With DFT-PBEsol, we obtain for the band of the rock of CH3 bonded to Si (the highest in wavenumber of 3 such; 3 modes per cell) at the reacting site after the step O-H* + SiMe3(NMe2) → O-SiMe3* + HNMe2 on alpha-quartz SiO₂(0001) carrying 9.7 geminal silanols per square nanometre (1.4 nm² cell) (remark: such values missed their lab check in r2SCAN+rVV10; the product may have lower forms) a harmonic wavenumber (intensity-weighted mean) of 845 cm-1.